Computed values

Mg3AlMo4N8 (space group P6_3/mmc), neutral Va_N defect by DFT-r2SCAN -> M_tot(with vacancy) − M_tot(pristine) 0.00 μ_B
Ga2TeSe2 (space group I4_1md), neutral Va_Ga defect by r2SCAN+rVV10 -> M_tot(with vacancy) − M_tot(pristine) 1 μ_B